HfWGe2Si2 (C2) was studied in r²SCAN, where its avg. NN distance at the Hf site (14 neighbors) equals 2.950 Å.